| Crystal | Case | Method | Remark | Result |
|---|---|---|---|---|
| SnO2 (P42/mnm) with Hf on 6.25% of the Sn sites (1.7×10²¹ cm⁻³) | periodic array of neutral dopants, at the undoped r2SCAN lattice, no spin-orbit coupling | TASK on r2SCAN geometries | not checked against measurements | calculated forbidden energy gap of the dopant-free host 2.658 eV; calculated minimum filled-to-empty band gap E_gap of the doped material across the Brillouin-zone sampling points 2.900 eV |
| SiGe:Ga (F-43m, N_Ga = 3.7×10²⁰ cm⁻³, 1.56% of Ge sites) | ordered alloy, neutral dopants in a periodic supercell, undoped r2SCAN lattice parameters, without SOC | DFT (r2SCAN) | not checked against measurements | calculated forbidden energy gap of the dopant-free host 0.774 eV |
| monoclinic β-Ga2O3 (C2/m) with 8.33% of the Ga atoms replaced by Sc (3.2×10²¹ cm⁻³) | periodic supercell, dopant charge state q = 0, site next to 6 O, undoped r2SCAN cell parameters, SOC not included | TASK on r2SCAN geometries | not checked against measurements | calculated forbidden energy gap of the dopant-free host 4.060 eV; calculated minimum filled-to-empty band gap E_gap of the doped material across the Brillouin-zone sampling points 4.381 eV |
| Si3Ge (P-4m2) containing 1.5×10²¹ Sn atoms/cm³ in place of 12.5% of the Ge atoms | ordered alloy, neutral dopants in a periodic supercell, undoped r2SCAN lattice parameters, without SOC | LAK on r2SCAN geometries | not checked against measurements | calculated forbidden energy gap of the dopant-free host 0.929 eV; calculated minimum filled-to-empty band gap E_gap of the doped material across the Brillouin-zone sampling points 0.854 eV |
| Si3Ge (P-4m2) with C on 4.17% of the Si sites (1.5×10²¹ cm⁻³) | ordered alloy, periodic array of neutral dopants, site beside 4 Si, at the undoped r2SCAN lattice, site symmetry -42m, no spin-orbit coupling | LAK on r2SCAN geometries | not checked against measurements | calculated forbidden energy gap of the dopant-free host 0.929 eV |
| indium-doped Si3Ge (P-4m2) containing 7.5×10²⁰ cm⁻³ of substitutional In_Si (2.08% of that sublattice) | ordered alloy, periodic array of neutral dopants, site beside 2 Si and 2 Ge, at the undoped r2SCAN lattice, site symmetry mm2, no spin-orbit coupling | HSE06 on r2SCAN geometries | not checked against measurements | calculated forbidden energy gap of the dopant-free host 0.908 eV |
| 4H-SiC (P63mc) with Ge on 2.08% of the Si sites (1.0×10²¹ cm⁻³) | periodic array of neutral dopants, site beside 4 C (hexagonal), at the undoped r2SCAN lattice, site symmetry 3m, no spin-orbit coupling | HSE06 on r2SCAN geometries | not checked against measurements | calculated forbidden energy gap of the dopant-free host 3.136 eV |
| bulk InAs (F-43m) in which Ge substitutes for 6.25% of the In (N_Ge = 1.1×10²¹ cm⁻³) | neutral dopants in a periodic supercell, lattice constants fixed at the undoped r2SCAN+rVV10 values, without SOC | LAK on r2SCAN geometries | not checked against measurements | calculated forbidden energy gap of the dopant-free host 0.594 eV |
| 4H-SiC (P63mc) with Ge on 1.56% of the Si sites (7.6×10²⁰ cm⁻³) | periodic array of neutral dopants, site beside 4 C (hexagonal), at the undoped r2SCAN lattice, site symmetry 3m, no spin-orbit coupling | HSE06 on r2SCAN geometries | not checked against measurements | calculated forbidden energy gap of the dopant-free host 3.136 eV |
| ZnO (P63mc) with Nb on 6.25% of the Zn sites (2.6×10²¹ cm⁻³) | periodic array of neutral dopants, at the undoped r2SCAN lattice, no spin-orbit coupling | DFT (r2SCAN) | not checked against measurements | calculated forbidden energy gap of the dopant-free host 1.232 eV |
| monoclinic β-Ga2O3 (C2/m) with 2.78% of the O atoms replaced by Br (1.6×10²¹ cm⁻³) | periodic array of neutral dopants, site beside 3 Ga (1 of them tetrahedral), at the undoped r2SCAN lattice, no spin-orbit coupling | HSE06 on r2SCAN geometries | not checked against measurements | calculated forbidden energy gap of the dopant-free host 4.149 eV |
| InP (F-43m) with Be on 6.25% of the In sites (1.2×10²¹ cm⁻³) | periodic array of neutral dopants, at the undoped r2SCAN+rVV10 lattice, no spin-orbit coupling | TASK on r2SCAN geometries | not checked against measurements | calculated forbidden energy gap of the dopant-free host 1.814 eV |
| Bi-doped 3C-SiC (F-43m, 4.5×10²⁰ cm⁻³, 0.926% of C sites substituted) | non-SOC calculation, ordered array of neutral impurities, host at its undoped r2SCAN lattice constants | TASK on r2SCAN geometries | not checked against measurements | calculated forbidden energy gap of the dopant-free host 1.990 eV |
| S-doped GaN (P63mc, 1.39% of N sites substituted, 6.1×10²⁰ cm⁻³) | non-SOC calculation, ordered array of neutral impurities, host at its undoped r2SCAN lattice constants | LAK on r2SCAN geometries | not checked against measurements | calculated forbidden energy gap of the dopant-free host 2.699 eV |
| Ge (Fd-3m) with As on 1.56% of the Ge sites (6.8×10²⁰ cm⁻³) | periodic array of neutral dopants, at the undoped r2SCAN lattice, no spin-orbit coupling, conduction band edge taken at L | LAK on r2SCAN geometries | not checked against measurements | calculated forbidden energy gap of the dopant-free host 0.754 eV |
| As-doped 2H-MoS2 (P63/mmc) with 2.08% of S sites substituted (7.7×10²⁰ cm⁻³) | layered bulk, periodic dopants (q = 0), undoped r2SCAN+rVV10 cell, w/o SOC | TASK on r2SCAN+rVV10 geometries | not checked against measurements; the band edge that is followed isn't the host's outermost in this method | calculated forbidden energy gap of the dopant-free host 1.225 eV |
| In2O3 (Ia-3) with La on 6.25% of the In sites (1.9×10²¹ cm⁻³) | periodic array of neutral dopants, site beside 6 O, at the undoped r2SCAN lattice, site symmetry 2, no spin-orbit coupling | TASK on r2SCAN geometries | not checked against measurements | calculated forbidden energy gap of the dopant-free host 2.665 eV |
| arsenic-doped 4H-SiC (P6_3mc) containing 1.0×10²¹ cm⁻³ of substitutional As_C (2.08% of that sublattice) | neutral impurity under periodic boundary conditions, hexagonal-layer site surrounded by 4 Si, site-symmetry group 3m, cell held at the undoped r2SCAN lattice, without spin-orbit coupling | HSE06 on r2SCAN geometries | not checked against measurements | calculated forbidden energy gap of the dopant-free host 3.136 eV |
| InAs (F-43m) with Sc on 6.25% of the In sites (1.1×10²¹ cm⁻³) | periodic array of neutral dopants, at the undoped r2SCAN+rVV10 lattice, no spin-orbit coupling | TASK on r2SCAN geometries | not checked against measurements | calculated forbidden energy gap of the dopant-free host 0.654 eV; calculated minimum filled-to-empty band gap E_gap of the doped material across the Brillouin-zone sampling points 1.036 eV |
| R3m phase of InGaZnO4 with silicon impurities occupying 6.25% of the indium lattice sites (7.7×10²⁰ per cm³) | Ga/Zn layer-ordered crystal, periodic neutral dopants, pristine r2SCAN cell, no SOC | TASK on r2SCAN geometries | not checked against measurements | calculated forbidden energy gap of the dopant-free host 2.672 eV |
| phosphorus-doped 4H-SiC (P6_3mc) containing 1.0×10²¹ cm⁻³ of substitutional P_Si (2.08% of that sublattice) | periodic neutral impurity centers of 3m symmetry, pseudo-cubic site with a first shell of 4 C, pristine r2SCAN lattice vectors, non-SOC calculation | HSE06 on r2SCAN geometries | not checked against measurements | calculated forbidden energy gap of the dopant-free host 3.136 eV |
| bulk InP (F-43m) in which Cd substitutes for 6.25% of the In (N_Cd = 1.2×10²¹ cm⁻³) | neutral dopants in a periodic supercell, lattice constants fixed at the undoped r2SCAN+rVV10 values, without SOC | TASK on r2SCAN geometries | not checked against measurements | calculated forbidden energy gap of the dopant-free host 1.814 eV |
| In2O3 (Ia-3) with Nb on 3.12% of the In sites (9.5×10²⁰ cm⁻³) | periodic array of neutral dopants, site beside 6 O, at the undoped r2SCAN lattice, site symmetry 2, no spin-orbit coupling | HSE06 on r2SCAN geometries | not checked against measurements | calculated forbidden energy gap of the dopant-free host 2.587 eV |
| 3C-SiC crystal (F-43m) with 1.8×10²¹ arsenic atoms per cubic centimeter incorporated on 3.7% of its silicon sites | non-SOC calculation, ordered array of neutral impurities, host at its undoped r2SCAN lattice constants | LAK on r2SCAN geometries | not checked against measurements | calculated forbidden energy gap of the dopant-free host 2.132 eV |